Computed values

[B2GP-PLYP-D3(BJ)//ωB97X-D3(BJ)] GeH2 + Cl⁻ channel of DEA to gaseous GeH2Cl (remark: not checked against measurements): thermochemical threshold energy at 0 K = -0.48 eV
[r2SCAN] Ag at a Σ = 19 (116)[1-10] symmetric tilt GB in body-centred cubic Mo, replacing molybdenum 0.9 Å from the grain-boundary plane, one solute atom for every 0.61 nm² (remark: this method missed its lab check): segregation energy from a substitutional site in bulk Mo (negative if bound) = -0.68 eV
[PBEsol on rescaled r²SCAN geometries] one additional O atom incorporated in an amorphous Ir45Ta55 matrix, in one cell, at the highest saddle of the easiest endless path, with nearby atoms Ta 2.01, Ta 2.04, Ta 2.12, Ir 2.21 Å away, without zero-point energy (remark: not checked against measurements; for H in metallic glasses such barriers are mostly above the measured ones; a learned potential made the glass): activation energy of permeation (per atom, from triplet O2 gas) = -1.45 eV
[ωB97M-V//ωB97X-D3(BJ)] bimolecular gas-phase addition step HI + MoO2F2 → MoO(OH)F2I (remark: not checked against measurements): reaction enthalpy at 298 K = -18.7 kJ/mol, Gibbs energy of reaction at 100 °C and 1 bar = 30.8 kJ/mol, Gibbs energy of reaction at 200 °C and 1 bar = 44.2 kJ/mol, Gibbs energy of reaction at 300 °C and 1 bar = 57.5 kJ/mol, Gibbs energy of reaction at 400 °C and 1 bar = 70.7 kJ/mol
[r2SCAN] hexagonal La2O3 (P-3m1), Mo on La's site (remark: the spin is unsure): unpaired electrons (charge +3) = 0.0, unpaired electrons (charge +2) = 1, unpaired electrons (charge +1) = 2, unpaired electrons (charge -1) = 4, unpaired electrons (charge -2) = 3, unpaired electrons (charge -3) = 2
[r²SCAN ΔSCF on r²SCAN+rVV10 geometries] uncovered (0001) face of ruthenium, C atom (in C13H17HfO; bonded to H, 2 C and Hf; one of 6 alike) of reacted Hf(MeCp)2Me(OMe) (split into C13H17HfO (on Ru) and CH3 (on Ru)), adsorbed at an areal density of 0.63/nm² (remark: not checked against measurements; other products may be lower; a charge-transfer final state, so the main line may lie higher): core-level C 1s binding-energy shift (relative to C bonded to H, 2 C and Hf in gaseous Hf(MeCp)2Me(OMe), 1.41, 1.42 and 2.49 Å from its heavy neighbours, after adding the adsorbate-free surface's work function) = -0.22 eV, final-state (screening) part of the C 1s shift (relative to C bonded to H, 2 C and Hf in gaseous Hf(MeCp)2Me(OMe), 1.41, 1.42 and 2.49 Å from its heavy neighbours, after adding the adsorbate-free surface's work function) = -1.92 eV
[PBEsol] Cu (Fm-3m), randomly placed Al atoms on Cu sites, 2.9 per 100 lattice sites: density of states at the Fermi level = 0.29 states/(eV atom)
[RPBE at r²SCAN's lattice] monoclinic HfO2 (P21/c), C at the O position paired with Ti at the Hf position, charge +4, at a 3-fold site of O, C1 symmetry, local vibrational mode: the highest of 3, mainly a stretch of O-C (remark: its lab check passed, but had no case like this): harmonic wavenumber = 1319 cm-1
[HSE06 on r²SCAN geometries] amorphous mixed oxide of indium, gallium and zinc in the atomic proportions 1:3:2, O atom (bonded to 2 In and 2 Ga; 3.93 Å from the defect) at an O vacancy (charge +2; the missing O was bonded to 2 Ga and 1 Zn; nearest metals Ga at 2.3 Å, Zn at 2.7 Å, Ga at 3.2 Å, Ga at 3.4 Å and Zn at 3.5 Å) (remark: such values missed their lab check; a learned potential made the glass): quadrupole coupling C_Q of ¹⁷O = 3.04 MHz
[ωB97M-V//ωB97X-D3(BJ)] gaseous CHFBr, name: bromofluoromethyl radical: C 2p share of the extra electron's orbital in the relaxed anion = 50 %, C 2s share of the extra electron's orbital in the relaxed anion = 19 %, Br 4p share of the extra electron's orbital in the relaxed anion = 16 %, F 2p share of the extra electron's orbital in the relaxed anion = 9 %, root-mean-square radius of the extra electron's orbital in the relaxed anion = 1.6 Å
[harmonic transition-state theory on rev-vdW-DF2] the reaction CH3C(O)2CC(CH2)O* → CH3C(O)O* + CH2C(C)O* on Rh(211) (remark: this method missed its lab check on barriers): log10 of the forward rate constant in s⁻¹ (200 °C) = 7.4, log10 of the forward rate constant in s⁻¹ (300 °C) = 8.5, log10 of the forward rate constant in s⁻¹ (400 °C) = 9.3, log10 of the backward rate constant in s⁻¹ (300 °C, per site at unit coverages) = -5.9
[r²SCAN+rVV10] SiF4 adsorption on Si(100)-2×1 with a single Cl on each atom of every dimer, 0.85 intact molecules per nm² (remark: not checked against measurements): adsorption energy (negative if bound) = -0.18 eV
[r²SCAN with half a core hole] amorphous mixed oxide of indium, gallium and zinc in the atomic proportions 10:1:1, O atom (neighbours Ga at 1.87 Å (which has 4 O), In at 2.09 Å (5 O), In at 2.10 Å (4 O); 2.35 Å from the defect) at an O vacancy (charge 0; the missing O was bonded to 3 In; nearest metals In at 1.7 Å, In at 2.1 Å, In at 2.1 Å, In at 3.1 Å and In at 3.6 Å), broadening width 1 eV, energies corrected to reproduce the experimental peak in ZnO (remark: such values missed their lab check; a learned potential made the glass): onset of the O K-edge absorption (where the cross-section reaches 0.25 Mb) = 530.91 eV, centroid of the O K-edge absorption (over 528 to 548 eV) = 538.64 eV, peak energy of the O K-edge absorption (1st of 2 peaks) = 535.4 eV, peak energy of the O K-edge absorption (2nd of 2 peaks) = 538.7 eV
[rev-vdW-DF2] *CH2C(CH2)OH → *CH2C(CH2)O + *H over Ir(111): O-H distance in the transition state (breaking bond) = 1.30 Å, magnitude of the transition state's imaginary frequency (rigid slab) = 1288 cm-1, net Bader charge on the adsorbate in the transition state = -0.14 e, zero-point correction to the forward barrier = -0.18 eV
[r²SCAN molecular dynamics] H-passivated Si0.5Ge0.5(100)-2×1 (one H on every dimer atom) after an uptake of 4.9 HCl/nm², recoil ejection of SiCl3 from the surface, SiCl3 recoiling as a unit along the outward normal, bound to the surface by 1 Si–Ge bond, its Si initially 1.18 Å below the uppermost atom, 1.22 nm² supercell at 0 K (remark: not checked against measurements): outward kinetic energy left to the SiCl3 once it has escaped (estimated after a recoil of 3.918 eV) = 0.02 eV, outward kinetic energy left to the SiCl3 once it has escaped (estimated after a recoil of 4.133 eV) = 0.27 eV
[ωB97M-V/SMD//B3LYP-D4 with no outer waters] [Fe(C2H3O2)2(H2O)4]⁺ in aqueous solution, octahedral, sextet, ligand bound by 2 carboxyl O; ligand, in any protonation state: acetate: intrinsic atomic orbital charge on Fe = 1.95 e, mean intrinsic atomic orbital charge per acetate ligand = -0.64 e, mean intrinsic atomic orbital charge per water ligand = 0.08 e, intrinsic atomic orbital charge on the most positive H = 0.447 e, spin population on Fe = 4.36
[LAK on r²SCAN geometries] amorphous In-Ga-Zn oxide (In:Ga:Zn = 1:3:6), O atom (bonded to 1 Ga and 2 Zn; 3.50 Å from the defect) at interstitial H (charge -1; as a hydroxyl; nearest metals Zn at 2.4 Å, Zn at 2.5 Å, Ga at 2.8 Å, Ga at 2.9 Å and Zn at 2.9 Å) (remark: such values missed their lab check; a learned potential made the glass; it may ionize in a larger cell; metals trap two of the electrons, and in HSE06 such forms are almost never as stable as charge +1): quadrupole coupling C_Q of ¹⁷O = 4.67 MHz
[PBE0-D3(BJ)//ωB97X-D3(BJ)] the gas-phase dissociative electron attachment e⁻ + GeHBr2 → GeBr2 + H⁻ (remark: not checked against measurements): thermochemical threshold energy at 0 K = 0.77 eV
[PBEsol on rescaled r²SCAN geometries] Nb (Im-3m), freestanding 1.16-nm-thick (100)-oriented thin film, at 300 K, for charge transport in the [001] direction in a slab of 7 atomic planes (remark: not checked against measurements): ballistic conductance per width = 17.6 G₀/nm, ballistic conductance per cross-sectional area = 1.19 ×10¹⁵ S/m², ratio to the bulk's ballistic conductance per area = 0.600, ratio to the bulk's conductivity (at the same constant relaxation time) = 0.462
[harmonic transition-state theory on rev-vdW-DF2] reaction Si2* → 2 Si* on Ru/Si-terminated CsCl-type RuSi(110) (remark: this method missed its lab check on barriers): log10 of the forward rate constant in s⁻¹ (200 °C) = 4.9, log10 of the forward rate constant in s⁻¹ (300 °C) = 6.3, log10 of the forward rate constant in s⁻¹ (400 °C) = 7.3, log10 of the backward rate constant in s⁻¹ (300 °C, per site at unit coverages) = 8.4
[RPBE//rev-vdW-DF2] CH3N surface species on an MoSi2(112) slab (tetragonal, Si-terminated) (remark: the same calculation in rev-vdW-DF2 missed its lab check): formation energy (against CH4(g), NH3(g) and H2(g)) = 1.03 eV
[HSE06] amorphous indium zinc oxide (In:Zn = 5:1) with self-trapped holes forming a peroxide defect of charge +2, localized within a few Å of an O site at the valence band maximum, originally coordinated by two Zn (1.87, 1.88 Å) and one In (2.07 Å) (remark: a learned potential made the glass; not checked against measurements, and a related check on crystals missed; a single hole may be bound too weakly; one site in one model): effective correlation energy U = -0.44 eV
[DD-PBE0 on HSE06 geometries] HfZrO4 (Pc), native O interstitial paired with a native O interstitial, polar orthorhombic phase, Hf and Zr in alternate (001) planes, charge +1, spin 1/2, about C1 symmetry, nucleus: O with 1 O at 1.43 Å, 2 Hf at 2.08 to 2.15 Å and 1 Zr at 2.74 Å, part of the defect, 3.2 Å from the atom with the most spin (remark: this charge is never the stable one): isotropic ¹⁷O hyperfine coupling a = -4.01 MHz, axial ¹⁷O hyperfine coupling b (A∥ = a + 2b) = -6.19 MHz, quadrupole coupling eQVzz/h of ¹⁷O = -17.2 MHz, net spin on the atom (in its Voronoi cell) = 0.032 electrons
[HSE06 on r²SCAN geometries] amorphous In-Ga-O with In:Ga = 3:1, In atom (bonded to 6 O; 3.85 Å from the defect) at interstitial H (charge -1; as a hydroxyl; nearest metals In at 2.6 Å, In at 2.6 Å, In at 3.2 Å, Ga at 3.2 Å and In at 3.3 Å) (remark: such values missed their lab check, which had only other elements; a learned potential made the glass; it may ionize in a larger cell; metals trap two of the electrons, and in HSE06 such forms are almost never as stable as charge +1): quadrupole coupling C_Q of ¹¹⁵In = -122 MHz